Calculated properties

Fe2ZnAl(100) surface in I-4m2, No. 119, 5.4 Å thin film | vdW-DF2 | magnetization M 1.16 μB per atom